First-principles data

We ran PBEsol ΔSCF on r2SCAN geometries on a substitutional S impurity at the Si site (SSi) in 4H-SiC (space group P6_3mc) (4H polytype, charge +2, on the Si site with 4 C at 1.88 to 1.89 Å, atom: Si with 4 C at 1.86 to 1.95 Å, 3.1 Å from the defect) (remark: such values missed their lab check; the frozen core may make Si's shifts 10 to 20% too large) and found that its ΔEB(Si 2p) relative to the same site in the perfect lattice is 0.93 eV and its Si 2p XPS chemical shift vs. the mean of all silicon sites in the defect-free crystal is 0.91 eV.
When gaseous OEt (name: ethoxyl radical) is calculated with PBE0-D3(BJ)//ωB97X-D3(BJ) (remark: not checked against measurements), the vertical electron detachment energy of the anion is 1.62 eV.
We ran transition-state theory on ωB97M-V//r2SCAN+rVV10 on the reaction Mo(CO)6 → Mo(CO)5* + CO at a full inhibitor layer of acetic acid (bound by AcOH + OH* → C2H3O2* + H2O; 3.4 per nm²) on amorphous SiO2 surface bearing 4.1 OH groups per nm² (1.45 nm² supercell, gas pressure 10 Pa) (remark: not checked against measurements; one patch of a glass that a learned potential made; the slab has a lower form; with estimated vibrations) and found that its log k (base 10, k in s⁻¹) for the surface reaction from the adsorbed state at 250 °C is -0.1.
We ran r2SCAN on r2SCAN+rVV10 geometries on the reaction Si-CH3 + HF → Si-F + CH4 of one molecule with one Si-CH3 bond in p-OSG (SiCOH) with 2 CH3 per 3 Si (cell composition Si27C18O45H54) (at one 1.84 Å bond picked for a low transition state, with the attacked Si bonded to O at 1.62, O at 1.62, O at 1.63 and C at 1.84 Å, and the leaving C to H at 1.09, H at 1.10, H at 1.10 and Si at 1.84 Å at angles of 110°, 111° and 111° to the bond) (remark: barely checked against measurements; the glass is a bond-switching model; probably about 0.2 eV too low, to judge by coupled cluster on molecules) and found that its TS energy (relative to the isolated molecule and bare glass) is 1.36 eV and its activation energy relative to the molecule's lowest-energy state next to the bond is 1.72 eV.
When the gas-phase dissociative electron attachment e⁻ + IrS → Ir + S⁻ is calculated with B2GP-PLYP-D3(BJ)//ωB97X-D3(BJ) (remark: not checked against measurements; includes a large, rough spin-orbit shift), the thermochemical reaction threshold ΔE(0 K) is 2.33 eV.
We ran scalar-relativistic r2SCAN on a single gas-phase pair of neutral Pd and Lu atoms (most stable electronic state found, plus sign indicates excess positive charge on the Lu side) and found that its dipole at 0.35 Å internuclear separation is 1.99 D, its dipole at 0.4 Å internuclear separation is 2.10 D, its dipole at 0.45 Å internuclear separation is -2.16 D, its dipole at 0.5 Å internuclear separation is 1.74 D, its dipole at 0.6 Å internuclear separation is 3.16 D and its dipole at 0.7 Å internuclear separation is 4.65 D.
When an O atom (bonded to 2 In and 2 Zn; 2.75 Å from the defect) at interstitial H (charge +1; as a hydroxyl; nearest metals Zn at 2.1 Å, Zn at 2.4 Å, In at 2.6 Å, In at 2.7 Å and Zn at 2.7 Å) in non-crystalline In-Zn oxide of metal composition In:Zn = 1:3 is calculated with r²SCAN (remark: not checked against measurements; a learned potential made the glass; includes a lasting rearrangement of the glass; without the cell's charged background, about 0.2 eV higher per unit of positive charge; with the core hole its sign may differ), the initial-state ΔBE(O 1s) vs. the O mean in the defect-free film is 0.15 eV and the ΔEB(O 1s, initial state) with respect to the same site in the defect-free cell is 0.24 eV.
We ran RPBE on r2SCAN+rVV10 geometries on a short-circuited Mo(110)/wurtzite AlN(0001)/Mo(110) capacitor (8 cation planes thick, bcc Mo strained to fit the film, abrupt single-domain model, polarized from bottom to top, with one N moved from the film's outermost layer into the electrode at the top interface, one per 42 Å², neutral cell) (remark: not checked against measurements) and found that its film-to-electrode N transfer energy ΔE is 2.60 eV.